DFT results

Ti4GeSi [P4/mcc] | r²SCAN | reflectivity for light of wavelength 450 nm 51 % | reflectivity for light of wavelength 550 nm 52 % | reflectivity for light of wavelength 633 nm 54 % | reflectivity for light of wavelength 650 nm 54 %